formula & space group & theory & result \\
\hline
mercury beryllium sulfide HgBeS$_2$ & No. 122 & HSE06 & lattice thermal conductivity in its best direction at 300 K by the Boltzmann equation in HSE06 2.89 W/(m K) \\
scandium iridium oxide Sc$_6$IrO$_{12}$ & No. 148 & HSE06 & theoretical band gap 2.11 eV \\